DFT results

Calculations on Zr6IrSb2 (P-62m, no. 189) with MACE-MPA-0 (machine-learned potential) yield a volume of 22 Å³/atom.
With vdW-DF3-opt2, we obtain for MgCd2HgS4 (I-42m, no. 121) a volume of 25 Å³/atom.
Experiment gives unstrained CsMnBr3 (CsNiCl3 type, P63/mmc) an ordered moment of 3.5 μB (for Mn, 4.5 K). Calculations on CsMnBr3 (P63/mmc) (+2% biaxial strain in the (0001) plane) with HSE06 (remark: not the ground state) yield a hole mass (harmonic mean over directions) of 1.069 m_e and a largest spin moment on one atom of 4.620 μB.
With HSE06, we obtain for Ti6Sc2N (P-3m1, no. 164) (remark: without LO-TO splitting) a highest zone-center phonon of 583 cm-1.